DFT results

Formula & Symmetry & Functional & Result \\
\hline
Zn$_{2}$Be$_{2}$Se$_{3}$S & #8 & r2SCAN & frequency of the lowest Γ-point optical mode (negative values denote imaginary frequencies) 66.51 cm⁻¹; mean high-frequency relative permittivity 5.798; n$_{∞}$ (orientational average) 2.408 \\
RbBrF & #139 & HSE06 & frequency of the lowest Γ-point optical mode (negative values denote imaginary frequencies) 44.95 cm⁻¹ \\